Simulation summary

We ran AM05 on Nb$_2$Si$_3$C$_5$ (space group Cm) and found that its density of states within about 0.4 eV of the Fermi level is 0.481 states/eV per atom.
We ran PW91 on neutral N on the C site (NC) in Ti$_3$HfCN$_3$ (space group R3m) (32-atom supercell) and found that its density of states within about 0.4 eV of the Fermi level is 0.373 states/eV per atom.
When ordered Zn$_{0.75}$Cd$_{0.25}$O (space group Pm$\bar{3}$m) is calculated with optB88-vdW, the formation energy is -1.6 eV per atom.
We ran GGA-PBEsol on Sc$_2$YInAl$_2$N$_6$ (space group P1) (remark: doubtful: it includes the strain energy of another functional's geometry) and found that its formation energy is -1.4 eV per atom.
We ran GGA-PBE on P on the Sn site (PSn) in ordered Sn$_{0.25}$Si$_{0.75}$ (space group P3m1) (sublattice concentration 1/9) and found that its lattice constant a is 4.030 Å, its lattice constant c is 6.654 Å, its mean distance from the doped site to its 4 nearest neighbours is 2.356 Å and its change in volume per atom is -2.247 %.
When a (11$\bar{2}$0)-oriented surface of yttrium copper telluride YCuTe$_2$ (space group P3m1) (thickness t = 4.3 Å) is calculated with DFT-LDA (remark: doubtful: it includes the strain energy of another functional's geometry), the surface energy is 0.6 J/m².
When neutral H at an interstitial site (H$_\text{i}$) in sphalerite (ZnS) (32-atom supercell, Zn-rich conditions) is calculated with PET-OMat-S (machine-learned potential), the formation energy is 1.7 eV.
We ran GGA-PBE on the indium aluminum phosphide In$_5$AlP$_6$ (space group Pm) and found that its lattice constant a is 7.209 Å, its lattice constant b is 4.160 Å and its lattice constant c is 10.19 Å.
When the lanthanum zirconium oxide La$_4$Zr$_3$O$_{12}$ (space group R$\bar{3}$) is calculated with r2SCAN meta-GGA (remark: doubtful: it includes the strain energy of another functional's geometry), the formation energy is -3.8 eV per atom.
When a neutral Zr vacancy defect (VZr) in ZrNI (space group R$\bar{3}$m) (24-atom simulation cell, with respect to the elemental phases) is calculated with DFT-LDA, the formation energy is 9.9 eV.
When a neutral Nb vacancy defect (VNb) in niobium phosphide NbP (space group I4$_1$md) ((001)-oriented, in-plane biaxial strain of +1%, supercell size 36 atoms) is calculated with AM05, the theoretical gap between filled and empty levels is 0.000 eV.
When the gallium vanadium selenide GaVSe$_4$ (space group C2) is calculated with GGA-PBEsol, the volume is 25 Å³ per atom.